First-principles data

DFT-PBEsol run on orthorhombic Mo2GaAlB2 in Amm2 finished: phonon-limited resistivity at 300 K along the best direction = 13.75 μΩ cm, ratio of the highest to the lowest resistivity by direction = 4.38, resistivity at 300 K of a square wire 8 nm wide = 26.6 μΩ cm
DFT-r2SCAN run on tetragonal ordered Zr0.5Ti1.5As in I4mm finished: phonon-limited resistivity at 300 K along the best direction = 17.98 μΩ cm
DFT-PBEsol run on Heusler Cu2ZrAl finished: phonon-limited resistivity at 300 K along the best direction = 17.45 μΩ cm, ratio of the highest to the lowest resistivity by direction = 1.00, phonon-limited resistivity at 77 K by Ziman's formula = 3.28 μΩ cm, rise of the phonon-limited resistivity with temperature at 300 K = 0.35 % per K, Drude lifetime of the electrons at 300 K = 9.8 fs, plasma energy in PBEsol = 5.36 eV
DFT-PBEsol run on rhombohedral Ca2Cu2I in R-3m finished: phonon-limited resistivity at 300 K along the best direction = 15.54 μΩ cm, ratio of the highest to the lowest resistivity by direction = 10.78, phonon-limited resistivity at 77 K by Ziman's formula = 4.24 μΩ cm, rise of the phonon-limited resistivity with temperature at 300 K = 0.35 % per K, Drude lifetime of the electrons at 300 K = 14.2 fs, plasma energy in PBEsol = 3.94 eV
DFT-PBEsol run on tetragonal SrNiSi3 in I4mm finished: phonon-limited resistivity at 300 K along the best direction = 14.91 μΩ cm, ratio of the highest to the lowest resistivity by direction = 1.97, resistivity at 300 K of a square wire 8 nm wide = 26.9 μΩ cm, product of density and phonon-limited resistivity at 300 K = 80.2 μΩ cm g/cm³
DFT-PBEsol run on hexagonal La2PdPtP2 in P-6m2 finished: phonon-limited resistivity at 300 K along the best direction = 36.92 μΩ cm, ratio of the highest to the lowest resistivity by direction = 4.38, resistivity at 300 K of a square wire 8 nm wide = 62.4 μΩ cm
DFT-r2SCAN run on orthorhombic Ba3Al2Si2 in Immm finished: phonon-limited resistivity at 300 K along the best direction = 42.58 μΩ cm, ratio of the highest to the lowest resistivity by direction = 22.83, phonon-limited resistivity at 77 K by Ziman's formula in r2SCAN = 14.64 μΩ cm, rise of the phonon-limited resistivity with temperature at 300 K in r2SCAN = 0.362 % per K, Drude lifetime of the electrons at 300 K in r2SCAN = 12.3 fs, plasma energy in r2SCAN = 2.13 eV
DFT-PBEsol run on tetragonal CsRuHgAs in P4/nmm finished: phonon-limited resistivity at 300 K along the best direction = 25.43 μΩ cm, ratio of the highest to the lowest resistivity by direction = 77.91, phonon-limited resistivity at 77 K by Ziman's formula = 8.78 μΩ cm, rise of the phonon-limited resistivity with temperature at 300 K = 0.34 % per K, Drude lifetime of the electrons at 300 K = 11.3 fs, plasma energy in PBEsol = 3.38 eV
DFT-PBEsol run on rhombohedral Li3Pd2 in R-3m finished: phonon-limited resistivity at 300 K along the best direction = 2.58 μΩ cm, ratio of the highest to the lowest resistivity by direction = 6.68, phonon-limited resistivity at 77 K by Ziman's formula = 0.46 μΩ cm, rise of the phonon-limited resistivity with temperature at 300 K = 0.393 % per K, Drude lifetime of the electrons at 300 K = 38.8 fs, plasma energy in PBEsol = 5.91 eV
DFT-r2SCAN run on orthorhombic KPdH2 in Cmcm finished: phonon-limited resistivity at 300 K along the best direction = 24.59 μΩ cm
DFT-PBEsol run on tetragonal MgPd2Be in P4/mmm finished: phonon-limited resistivity at 300 K along the best direction = 3.83 μΩ cm, ratio of the highest to the lowest resistivity by direction = 1.46, phonon-limited resistivity at 77 K by Ziman's formula = 0.68 μΩ cm, rise of the phonon-limited resistivity with temperature at 300 K = 0.39 % per K, Drude lifetime of the electrons at 300 K = 20.9 fs, plasma energy in PBEsol = 6.95 eV
DFT-PBEsol run on tetragonal TaH in P4/nmm finished: phonon-limited resistivity at 300 K along the best direction = 10.09 μΩ cm, ratio of the highest to the lowest resistivity by direction = 1.53, phonon-limited resistivity at 77 K by Ziman's formula = 1.95 μΩ cm, rise of the phonon-limited resistivity with temperature at 300 K = 0.39 % per K, Drude lifetime of the electrons at 300 K = 17.9 fs, plasma energy in PBEsol = 4.89 eV
DFT-PBEsol run on cubic ZrGa2 in Fd-3m finished: phonon-limited resistivity at 300 K along the best direction = 26.45 μΩ cm, ratio of the highest to the lowest resistivity by direction = 1.00, resistivity at 300 K of a square wire 8 nm wide = 84.6 μΩ cm
DFT-PBEsol run on tetragonal SrNiN in P4/mmm finished: phonon-limited resistivity at 300 K along the best direction = 1.37 μΩ cm, ratio of the highest to the lowest resistivity by direction = 20.04, phonon-limited resistivity at 77 K by Ziman's formula = 0.44 μΩ cm, rise of the phonon-limited resistivity with temperature at 300 K = 0.43 % per K, Drude lifetime of the electrons at 300 K = 66.0 fs, plasma energy in PBEsol = 4.46 eV
DFT-PBEsol run on tetragonal RuGaAl in P4/mmm finished: phonon-limited resistivity at 300 K along the best direction = 33.75 μΩ cm, ratio of the highest to the lowest resistivity by direction = 1.85, phonon-limited resistivity at 77 K by Ziman's formula = 5.81 μΩ cm, rise of the phonon-limited resistivity with temperature at 300 K = 0.38 % per K, Drude lifetime of the electrons at 300 K = 27.3 fs, plasma energy in PBEsol = 1.92 eV
DFT-PBEsol run on hexagonal ThTe in P6_3/mmc finished: phonon-limited resistivity at 300 K along the best direction = 17.21 μΩ cm, ratio of the highest to the lowest resistivity by direction = 2.25, phonon-limited resistivity at 77 K by Ziman's formula = 4.46 μΩ cm, rise of the phonon-limited resistivity with temperature at 300 K = 0.34 % per K, Drude lifetime of the electrons at 300 K = 18.8 fs, plasma energy in PBEsol = 3.51 eV
DFT-PBEsol run on rhombohedral ordered ThSb0.5As0.5 in R-3m finished: phonon-limited resistivity at 300 K along the best direction = 21.18 μΩ cm, ratio of the highest to the lowest resistivity by direction = 2.24, phonon-limited resistivity at 77 K by Ziman's formula = 5.14 μΩ cm, rise of the phonon-limited resistivity with temperature at 300 K = 0.35 % per K, Drude lifetime of the electrons at 300 K = 17.5 fs, plasma energy in PBEsol = 3.28 eV
DFT-PBEsol run on tetragonal ThSbSe in P4/nmm finished: phonon-limited resistivity at 300 K along the best direction = 9.99 μΩ cm, ratio of the highest to the lowest resistivity by direction = 15.63, resistivity at 300 K of a square wire 8 nm wide = 26.8 μΩ cm
DFT-PBEsol run on tetragonal TlCu2Se2 in I4/mmm finished: phonon-limited resistivity at 300 K along the best direction = 28.34 μΩ cm, ratio of the highest to the lowest resistivity by direction = 2.23, phonon-limited resistivity at 77 K by Ziman's formula = 6.80 μΩ cm, rise of the phonon-limited resistivity with temperature at 300 K = 0.35 % per K, Drude lifetime of the electrons at 300 K = 12.8 fs, plasma energy in PBEsol = 3.32 eV
DFT-r2SCAN run on hexagonal BaPdSb in P6_3/mmc finished: phonon-limited resistivity at 300 K along the best direction = 22.32 μΩ cm, ratio of the highest to the lowest resistivity by direction = 28.46, phonon-limited resistivity at 77 K by Ziman's formula in r2SCAN = 7.16 μΩ cm, rise of the phonon-limited resistivity with temperature at 300 K in r2SCAN = 0.34 % per K, Drude lifetime of the electrons at 300 K in r2SCAN = 8.8 fs, plasma energy in r2SCAN = 4.11 eV
DFT-PBEsol run on Heusler Co2MnSi finished: phonon-limited resistivity at 300 K along the best direction = 10.57 μΩ cm, mean spin polarisation of a current that phonons alone scatter = 100 %, size of the mean spin polarisation of a current that phonons alone scatter = 100 %, largest spin polarisation along any direction of a current that phonons alone scatter = 100 %
DFT-PBEsol run on ThPt in Cmcm finished: phonon-limited resistivity at 300 K along the best direction = 15.62 μΩ cm, ratio of the highest to the lowest resistivity by direction = 1.03, phonon-limited resistivity at 77 K by Ziman's formula = 3.51 μΩ cm, rise of the phonon-limited resistivity with temperature at 300 K = 0.34 % per K, Drude lifetime of the electrons at 300 K = 12.2 fs, plasma energy in PBEsol = 5.03 eV
DFT-PBEsol run on hexagonal Zr2AsN in P6_3/mmc finished: phonon-limited resistivity at 300 K along the best direction = 16.55 μΩ cm, ratio of the highest to the lowest resistivity by direction = 1.23, phonon-limited resistivity at 77 K by Ziman's formula = 1.62 μΩ cm, rise of the phonon-limited resistivity with temperature at 300 K = 0.42 % per K, Drude lifetime of the electrons at 300 K = 25.9 fs, plasma energy in PBEsol = 3.27 eV
DFT-PBEsol run on rhombohedral LiPtH2 in R-3m finished: phonon-limited resistivity at 300 K along the best direction = 3.04 μΩ cm, ratio of the highest to the lowest resistivity by direction = 136.08, resistivity at 300 K of a square wire 8 nm wide = 8.6 μΩ cm